Calculated properties

With PBEsol, we obtain for lithium thallium oxide (LiTlO2) (P3m1) an average volume per atom of 13 Å3/atom.
Calculations on NiZrGeSi (Pmn21) with PBEsol yield an average volume per atom of 15 Å3/atom.
With PBEsol, we obtain for Pb2Sb2O4BrCl (Amm2) (+1.6% uniaxial strain along [001], other dimensions held) an elastic strain energy of 0.812 meV per atom and a uniaxial normal stress (compression negative) of 0.838 GPa.
With r2SCAN+SOC, we obtain for zinc(II) selenide (ZnSe) (P63/mmc) an electronic DOS in a window of about ±0.2 eV centered on the Fermi energy of 0.081 states/eV per atom.
Calculations on SnZn2GeAs4 (I-4) with r2SCAN (remark: without LO-TO splitting) yield a highest optical phonon frequency at Γ of 257 cm-1.
Calculations on Mo3S4Se2 (P3m1) (on the lattice of Zr3S4Se2) with rVV10 yield a lowest zone-centre optic mode frequency (negative when imaginary) of 12.67 cm-1.
With PBEsol, we obtain for hafnium zinc nitride (Hf2ZnN) (P63/mmc) (at 3 GPa) (remark: without LO-TO splitting) a highest optical phonon frequency at Γ of 568 cm-1.
Calculations on TiSiO4 (Pnc2) with r2SCAN yield a static dielectric constant of 26. Experimentally, Ti0.5Si0.5O2 (alloy) has a static permittivity of 23 (sol-gel film calcined at 600 C, 0.5 kHz to 13 MHz, approximate).
Calculations on zirconium sulfide (Zr2S) (P-3m1) with r2SCAN yield an a-axis length of 3.528 Å, a length of lattice vector c of 5.658 Å, a theoretical density of 5.841 g/cm^3 and an average nearest-neighbor distance ⟨dNN⟩ of 2.586 Å.
With r2SCAN, we obtain for Y3ZnCu2 (P4/mmm) a resistivity ρ at 300 K of 34 μΩ·cm.
Calculations on TaLaN2O (Ima2) with PBEsol (remark: without LO-TO splitting) yield a highest optical phonon frequency at Γ of 897 cm-1.
Calculations on BeZnS2 (P-4m2) (+3% biaxial strain in the (001) plane) with r2SCAN yield a lattice strain Δd/d0 of the (001) planes of -2.947 %.
Calculations on Ga6AsP2Sb3 (C2/m) with PBEsol yield a formation energy from the elements of 0.0 eV atom⁻¹.
With HSE06, we obtain for ZnPb4S4Se (R3m) a calculated smallest direct gap of 1.261 eV.
With SevenNet-0 (machine-learned potential), we obtain for AlScN2 (C2/m) a lowest zone-centre optic mode frequency (negative when imaginary) of 79.37 cm-1.
With PBEsol, we obtain for titanium platinum phosphide (TiPt5P) (P4/mmm) (+1.5% shear strain between [110] and [001]) a lowest zone-centre optic mode frequency (negative when imaginary) of 72.44 cm-1.